{"formula": "a single W adatom on Al(111) under 1.5% of biaxial tension", "xc": "transition-state theory on RPBE", "remark": "not checked against measurements; the prefactor is assumed, and may be tenfold off", "rate per path of exchange with a surface atom (25 °C) [s⁻¹]": 9.7e+10, "rate per path of exchange with a surface atom (100 °C) [s⁻¹]": 2.8e+11}
{"formula": "a single Al adatom on Au(100)", "xc": "transition-state theory on r2SCAN+rVV10", "remark": "this method missed its lab check on barriers; a lower route may have been missed; the prefactor is assumed, and may be tenfold off; only a scale, as the barrier is under 3 kT", "rate per path of exchange with a surface atom (250 °C) [s⁻¹]": 5.8e+11, "rate per path of exchange with a surface atom (400 °C) [s⁻¹]": 1e+12}
{"formula": "one Mo atom adsorbed on two Co monolayers grown pseudomorphically on Rh(111)", "xc": "transition-state theory on r2SCAN+rVV10 with PBEsol's prefactor", "remark": "not checked against measurements; it's partly embedded in the top layer; functionals disagree on its spin; the added element's arrangement is assumed; the prefactor is assumed, and may be tenfold off", "rate per path of exchange with a surface atom (25 °C) [s⁻¹]": 380000, "rate per path of exchange with a surface atom (100 °C) [s⁻¹]": 9.9e+06, "rate per path of exchange with a surface atom (250 °C) [s⁻¹]": 4e+08, "rate per path of exchange with a surface atom (400 °C) [s⁻¹]": 3.1e+09}
{"formula": "a single Ge adatom on Pd(100)", "xc": "transition-state theory on PBEsol", "remark": "the same calculation in r2SCAN+rVV10 missed its lab check on barriers; the prefactor is assumed, and may be tenfold off", "rate per path of exchange with a surface atom (25 °C) [s⁻¹]": 0.52, "rate per path of exchange with a surface atom (100 °C) [s⁻¹]": 210, "rate per path of exchange with a surface atom (250 °C) [s⁻¹]": 200000, "rate per path of exchange with a surface atom (400 °C) [s⁻¹]": 8.7e+06}
{"formula": "single tin atom on the (100) face of molybdenum", "xc": "transition-state theory on PBEsol", "remark": "the same calculation in r2SCAN+rVV10 missed its lab check on barriers; the prefactor is assumed, and may be tenfold off", "rate per path of exchange with a surface atom (25 °C) [s⁻¹]": 2.5e-13, "rate per path of exchange with a surface atom (100 °C) [s⁻¹]": 2.7e-08, "rate per path of exchange with a surface atom (250 °C) [s⁻¹]": 0.014, "rate per path of exchange with a surface atom (400 °C) [s⁻¹]": 22}
{"formula": "single tantalum atom on the (100) face of tungsten", "xc": "transition-state theory on RPBE with r2SCAN+rVV10's prefactor", "remark": "the same calculation in r2SCAN+rVV10 missed its lab check on barriers; the prefactor is assumed, and may be tenfold off", "rate per path of exchange with a surface atom (25 °C) [s⁻¹]": 1.1e-23, "rate per path of exchange with a surface atom (100 °C) [s⁻¹]": 1.4e-16, "rate per path of exchange with a surface atom (250 °C) [s⁻¹]": 1.9e-08, "rate per path of exchange with a surface atom (400 °C) [s⁻¹]": 0.00058}
{"formula": "single Ni atom adsorbed on Cu(100) at a biaxial strain of −3%", "xc": "transition-state theory on PBEsol with r2SCAN+rVV10's prefactor", "remark": "not checked against measurements; the prefactor is assumed, and may be tenfold off", "rate per path of exchange with a surface atom (25 °C) [s⁻¹]": 6.3e-06, "rate per path of exchange with a surface atom (100 °C) [s⁻¹]": 0.023, "rate per path of exchange with a surface atom (250 °C) [s⁻¹]": 260, "rate per path of exchange with a surface atom (400 °C) [s⁻¹]": 47000}
{"formula": "single cobalt atom on the (100) face of iron", "xc": "transition-state theory on RPBE", "remark": "the same calculation in r2SCAN+rVV10 missed its lab check on barriers; the prefactor is assumed, and may be tenfold off", "rate per path of exchange with a surface atom (25 °C) [s⁻¹]": 5.1e-05, "rate per path of exchange with a surface atom (100 °C) [s⁻¹]": 0.13, "rate per path of exchange with a surface atom (250 °C) [s⁻¹]": 980, "rate per path of exchange with a surface atom (400 °C) [s⁻¹]": 140000}